r²SCAN+rVV10 run on C2H6N4O4PRb (space group Fdd2) finished: hole mass (along a) = 15 m_e, hole mass (along c) = 18 m_e, hole mass (along b) = 26 m_e
r2SCAN meta-GGA run on RaTaF7 (radium tantalum fluoride) (space group P21/m) finished: r2SCAN gap without the coupling = 6.42 eV